Simulation summary

Hf$_{4}$FeCu$_{3}$ (space group Pmmm, orthorhombic) by mBEEF (remark: doubtful: it includes the strain energy of another functional's geometry) → energy of formation -0.18 eV per atom
BePb3Te3S (space group R3m) by PET-OMAD-S (machine-learned potential) (remark: without LO-TO splitting) → top optical phonon 569 cm⁻¹